Compound & Functional & Remark & Result \\
\hline
isolated Ag atom adsorbed at the B-type ledge of Rh(111) (triangular microfacet geometry) & transition-state theory on r2SCAN+rVV10 with PBEsol's prefactor & this method missed its lab check on barriers; the slab's magnetism may be an artefact; only a scale, as the barrier is under 3 kT & rate per path of hopping on the terrace (100 °C) 8.6e+10 s⁻¹; rate per path of hopping on the terrace (250 °C) 1.9e+11 s⁻¹; rate per path of hopping on the terrace (400 °C) 2.9e+11 s⁻¹ \\
single Ru adatom at a square-microfaceted A step of Ru(0001) whose edge has Cu in every third site & transition-state theory on r2SCAN+rVV10 with PBEsol's prefactor & this method missed its lab check on barriers; the program warned about an electronic state; the slab's magnetism may be an artefact; the added element's arrangement is assumed & rate per path of hopping on the terrace (25 °C) 19 s⁻¹ \\
isolated Cu atom adsorbed at the B-type ledge of Ni(111) (triangular microfacet geometry) & transition-state theory on r2SCAN+rVV10 with RPBE's prefactor & this method missed its lab check on barriers; only a scale, as the barrier is under 3 kT & rate per path of hopping on the terrace (25 °C) 1.6e+11 s⁻¹; rate per path of hopping on the terrace (100 °C) 2.6e+11 s⁻¹; rate per path of hopping on the terrace (250 °C) 4.4e+11 s⁻¹; rate per path of hopping on the terrace (400 °C) 6e+11 s⁻¹ \\
single Al adatom at an A step (with a square microfacet) of Au(111) & transition-state theory on PBEsol with r2SCAN+rVV10's prefactor & the same calculation in r2SCAN+rVV10 missed its lab check on barriers; the adatom is metastable, as it's lower once it enters or rearranges the surface & rate per path of hopping on the terrace (25 °C) 1.3e+11 s⁻¹ \\
lone Nb adatom at a step of Ta(110) whose edge runs along a close-packed row & transition-state theory on RPBE with PBEsol's prefactor & the same calculation in r2SCAN+rVV10 missed its lab check on barriers & rate per path of hopping on the terrace (25 °C) 220000 s⁻¹; rate per path of hopping on the terrace (100 °C) 5.5e+06 s⁻¹; rate per path of hopping on the terrace (250 °C) 2.2e+08 s⁻¹; rate per path of hopping on the terrace (400 °C) 1.6e+09 s⁻¹ \\
lone vanadium adatom at a close-packed V(110) step & transition-state theory on RPBE with PBEsol's prefactor & the same calculation in r2SCAN+rVV10 missed its lab check on barriers; functionals disagree on its spin & rate per path of hopping on the terrace (25 °C) 2.4e+10 s⁻¹; rate per path of hopping on the terrace (100 °C) 6.1e+10 s⁻¹ \\
a single Co adatom at a B step (with a triangular microfacet) of Ag(111) & transition-state theory on r2SCAN+rVV10 & this method missed its lab check on barriers; only a scale, as the barrier is under 3 kT & rate per path of hopping on the terrace (25 °C) 2.3e+11 s⁻¹; rate per path of hopping on the terrace (100 °C) 3.6e+11 s⁻¹; rate per path of hopping on the terrace (250 °C) 6e+11 s⁻¹; rate per path of hopping on the terrace (400 °C) 8e+11 s⁻¹ \\
isolated Cu atom adsorbed at the B-type ledge of Zr(0001) (triangular microfacet geometry) & transition-state theory on r2SCAN+rVV10 with PBEsol's prefactor & this method missed its lab check on barriers; the slab's magnetism may be an artefact; only a scale, as the barrier is under 3 kT & rate per path of hopping on the terrace (100 °C) 1.2e+11 s⁻¹; rate per path of hopping on the terrace (250 °C) 2.6e+11 s⁻¹; rate per path of hopping on the terrace (400 °C) 4e+11 s⁻¹ \\
lone In adatom at a step of Ir(100) whose edge runs along a close-packed row & transition-state theory on r2SCAN+rVV10 & this method missed its lab check on barriers & rate per path of hopping on the terrace (25 °C) 190 s⁻¹; rate per path of hopping on the terrace (100 °C) 22000 s⁻¹; rate per path of hopping on the terrace (250 °C) 5.1e+06 s⁻¹; rate per path of hopping on the terrace (400 °C) 1e+08 s⁻¹ \\
a single Zr adatom at a B step (with a triangular microfacet) of Ti(0001) & transition-state theory on RPBE with PBEsol's prefactor & the same calculation in r2SCAN+rVV10 missed its lab check on barriers; only a scale, as the barrier is under 3 kT & rate per path of hopping on the terrace (25 °C) 6.6e+11 s⁻¹; rate per path of hopping on the terrace (100 °C) 7.3e+11 s⁻¹; rate per path of hopping on the terrace (250 °C) 8.1e+11 s⁻¹; rate per path of hopping on the terrace (400 °C) 8.6e+11 s⁻¹ \\
lone Mg adatom at a step of Pt(100) whose edge runs along a close-packed row & transition-state theory on RPBE with r2SCAN+rVV10's prefactor & the same calculation in r2SCAN+rVV10 missed its lab check on barriers & rate per path of hopping on the terrace (25 °C) 4.1 s⁻¹; rate per path of hopping on the terrace (100 °C) 1100 s⁻¹; rate per path of hopping on the terrace (250 °C) 670000 s⁻¹; rate per path of hopping on the terrace (400 °C) 2.3e+07 s⁻¹ \\
single Al adatom at an A step (with a square microfacet) of Os(0001) & transition-state theory on r2SCAN+rVV10 & this method missed its lab check on barriers & rate per path of hopping on the terrace (25 °C) 8.9e+08 s⁻¹; rate per path of hopping on the terrace (100 °C) 4.8e+09 s⁻¹; rate per path of hopping on the terrace (250 °C) 3.3e+10 s⁻¹; rate per path of hopping on the terrace (400 °C) 9.7e+10 s⁻¹ \\
single Mn adatom at an A step (with a square microfacet) of Re(0001) & transition-state theory on RPBE with r2SCAN+rVV10's prefactor & the same calculation in r2SCAN+rVV10 missed its lab check on barriers; functionals disagree on its spin; only a scale, as the barrier is under 3 kT & rate per path of hopping on the terrace (25 °C) 3.9e+11 s⁻¹; rate per path of hopping on the terrace (100 °C) 5.1e+11 s⁻¹; rate per path of hopping on the terrace (250 °C) 6.8e+11 s⁻¹; rate per path of hopping on the terrace (400 °C) 8e+11 s⁻¹ \\
single Cu adatom at an A step (with a square microfacet) of Pd(111) & transition-state theory on r2SCAN+rVV10 with PBEsol's prefactor & this method missed its lab check on barriers; the slab's magnetism may be an artefact; only a scale, as the barrier is under 3 kT & rate per path of hopping on the terrace (250 °C) 1.3e+11 s⁻¹; rate per path of hopping on the terrace (400 °C) 2.5e+11 s⁻¹ \\